Calculated properties

Crystal; Space group; Case; Method; Remark; Result
HF adsorbed on Mo(111); -; -; r2SCAN+rVV10//rev-vdW-DF2; the same calculation in rev-vdW-DF2 missed its lab check on binding energies; "harmonic free energy of adsorption at 10 Pa (200 °C) 0.33 eV; harmonic free energy of adsorption at 10 Pa (300 °C) 0.53 eV; harmonic free energy of adsorption at 10 Pa (400 °C) 0.73 eV"
interstitial C at the coherent interface of C54 TiSi2(001) with O-terminated α-quartz SiO2(0001); -; one solute per 0.59 nm² of interface, 1:1 surface-cell match, rotation angle 0.1°, SiO2 under -2.9% and -3.4% in-plane strain, a shortest, c longest; GGA-PBEsol; "the same calculation in r2SCAN missed its lab check; an idealized interface, with no sites tried inside the SiO2; the conductor would break within itself first; the fracture surfaces are metastable; the bare oxygen-rich face may have a lower form"; Rice-Wang change in the work of separation per solute atom (negative if embrittling) (solute on the TiSi2 fracture surface) -0.29 eV
ordered Hf0.5Zr0.5O2; #4; P interstitial defect, ordered alloy; r2SCAN with HSE06 band edges; "a lower state may be missing; an unsure finite-size correction; the host's gap may be too narrow"; "transition level above valence band (+5/+3) 2.53 eV; transition level below conduction band (+5/+3) 3.18 eV"
one NO molecule on free-standing monolayer h-BN with a triangular nine-atom hole (six B and three N) whose 9 rim atoms each carry one H; -; -; RPBE-D3(0) on r2SCAN+rVV10 geometries; "r2SCAN+rVV10 missed its lab check on the few such cases measured; partly strain, at r2SCAN+rVV10's lattice constant"; barrier to pass through the sheet from its deepest physisorption well 0.161 eV
Ru_2/β-Si3N4(0001) (bare surface); -; lowest-energy structure found, unreacted with the surface; r2SCAN+rVV10; "this method missed its lab check; the surface is metastable, as it has a lower form"; "binding energy per atom against isolated adatoms (positive if bound) 0.09 eV; energy to detach one atom as an isolated adatom 0.18 eV; energy per atom relative to the bulk metal 1.26 eV; binding energy per atom against free atoms (positive if bound) 5.41 eV"
hydroxylated (101) face of α-cristobalite SiO2 with 4.9 OH nm⁻² present as single silanols; -; "band of the Hf-O stretch of OH bonded to Hf (the higher in wavenumber of 2 such; one mode per cell) at the reacting site after the step Hf-O-H* + SiCl4 → Hf-O-SiCl3* + HCl (earlier: HfCl4 binds at O-H and loses Cl as HCl, then H2O replaces the grafted group's Cl with OH, releasing HCl (three times)), in-plane cell area of 1.6 nm²"; r2SCAN+rVV10; "not checked against measurements; the product may have lower forms"; infrared intensity (per cell, field normal to the surface) 33 km/mol
Ru substituting for Si at the (011) twin boundary in C54 TiSi2; -; 3.53 solute atoms per nm², with a the shortest axis and c the longest; PBEsol + Landauer transport; "the same calculation in r2SCAN missed its lab check on pure metals' clean boundaries; may not be converged"; "specific resistance added to the clean boundary's 1.2 fΩ m²; specific resistance 1.98 fΩ m²; mean electron reflection probability 54.8 %; Landauer conductance per area 0.2762 ×10¹⁵ S/m²"
isolated Ne⁰–Xe⁰ atom pair; -; head-on approach along the lowest potential curve found, at the stated c.m. energy; scalar-relativistic Hartree-Fock; the same calculation in r2SCAN missed its lab check on noble gases' repulsion below 80 eV; "distance of closest approach (at 1 eV) 2.411 Å; distance of closest approach (at 3 eV) 2.072 Å; distance of closest approach (at 10 eV) 1.676 Å; distance of closest approach (at 30 eV) 1.307 Å; distance of closest approach (at 100 eV) 0.995 Å; distance of closest approach (at 300 eV) 0.757 Å"